{"formula": "ordered ZrMoSi₀.₂₅Ge₀.₇₅", "sg": "Pm", "xc": "GGA-PBEsol", "speed of sound (longitudinal, polycrystalline) [km s⁻¹]": 6.237, "S-wave velocity of the polycrystalline material [km s⁻¹]": 3.480, "ΘD (elastic) [K]": 449.3}
{"formula": "ordered Mo₀.₅W₁.₅Ru₅Cu", "sg": "Imm2", "xc": "GGA-PBEsol", "speed of sound (longitudinal, polycrystalline) [km s⁻¹]": 6.199, "S-wave velocity of the polycrystalline material [km s⁻¹]": 3.365, "ΘD (elastic) [K]": 467.9}
{"formula": "L12 CrNi3", "sg": "Pm-3m", "xc": "MEAM (force field)", "speed of sound (longitudinal, polycrystalline) [km s⁻¹]": 5.869, "S-wave velocity of the polycrystalline material [km s⁻¹]": 3.034, "ΘD (elastic) [K]": 453.1}
{"formula": "magnesium telluride MgTe", "sg": "Fm3̄m", "xc": "HSE", "speed of sound (longitudinal, polycrystalline) [km s⁻¹]": 4.441, "S-wave velocity of the polycrystalline material [km s⁻¹]": 2.636, "ΘD (elastic) [K]": 293.2}
{"formula": "ordered Sn₀.₅Ge₀.₅Si₂N₄", "sg": "Pm", "xc": "MACE-MPA-0 (machine-learned potential)", "speed of sound (longitudinal, polycrystalline) [km s⁻¹]": 8.284, "S-wave velocity of the polycrystalline material [km s⁻¹]": 4.289, "ΘD (elastic) [K]": 626.0}
{"formula": "SnGeSi₇C₃", "sg": "Cm", "xc": "PET-OMat-S (machine-learned potential)", "speed of sound (longitudinal, polycrystalline) [km s⁻¹]": 7.073, "S-wave velocity of the polycrystalline material [km s⁻¹]": 4.023, "ΘD (elastic) [K]": 529.0}
{"formula": "IrRhZnSi", "sg": "F-43m", "xc": "PET-MAD-S 1.6 (machine-learned potential)", "speed of sound (longitudinal, polycrystalline) [km s⁻¹]": 5.235, "S-wave velocity of the polycrystalline material [km s⁻¹]": 2.623, "ΘD (elastic) [K]": 373.2}
{"formula": "niobium titanium vanadium oxide Nb₂TiVO₈", "sg": "Cmmm", "xc": "GGA-PBEsol", "speed of sound (longitudinal, polycrystalline) [km s⁻¹]": 8.286, "S-wave velocity of the polycrystalline material [km s⁻¹]": 4.328, "ΘD (elastic) [K]": 650.1}
{"formula": "Nb₄Ir₄Ga₂BiSb", "sg": "I4̄", "xc": "GGA-PBEsol", "speed of sound (longitudinal, polycrystalline) [km s⁻¹]": 4.876, "S-wave velocity of the polycrystalline material [km s⁻¹]": 2.443, "ΘD (elastic) [K]": 306.0}
{"formula": "BaCaAuO₂Cl", "sg": "P2/m", "xc": "GGA-PBEsol", "speed of sound (longitudinal, polycrystalline) [km s⁻¹]": 3.631, "S-wave velocity of the polycrystalline material [km s⁻¹]": 1.803, "ΘD (elastic) [K]": 215.7}
{"formula": "Al4SbP3", "sg": "P-43m", "xc": "r²SCAN", "speed of sound (longitudinal, polycrystalline) [km s⁻¹]": 6.858, "S-wave velocity of the polycrystalline material [km s⁻¹]": 3.914, "ΘD (elastic) [K]": 458.4}
{"formula": "ordered Ge₀.₈Sn₀.₁Si₀.₁", "sg": "Cm", "xc": "GFN1-xTB (tight binding)", "speed of sound (longitudinal, polycrystalline) [km s⁻¹]": 4.822, "S-wave velocity of the polycrystalline material [km s⁻¹]": 2.580, "ΘD (elastic) [K]": 294.4}
{"formula": "Li2SrCaMg2Si2N6", "sg": "C2", "xc": "GGA-PBEsol", "speed of sound (longitudinal, polycrystalline) [km s⁻¹]": 7.721, "S-wave velocity of the polycrystalline material [km s⁻¹]": 4.549, "ΘD (elastic) [K]": 656.8}
{"formula": "MgZnAl4O8", "sg": "Amm2", "xc": "GGA-PBEsol", "speed of sound (longitudinal, polycrystalline) [km s⁻¹]": 8.771, "S-wave velocity of the polycrystalline material [km s⁻¹]": 4.700, "ΘD (elastic) [K]": 761.9}
{"formula": "ordered Zn₀.₅Cd₀.₅SnO₃", "sg": "R3", "xc": "GGA-PBEsol", "speed of sound (longitudinal, polycrystalline) [km s⁻¹]": 6.181, "S-wave velocity of the polycrystalline material [km s⁻¹]": 3.211, "ΘD (elastic) [K]": 468.0}
{"formula": "EuMgAl3", "sg": "F222", "xc": "GGA-PBEsol", "speed of sound (longitudinal, polycrystalline) [km s⁻¹]": 5.230, "S-wave velocity of the polycrystalline material [km s⁻¹]": 3.150, "ΘD (elastic) [K]": 371.5}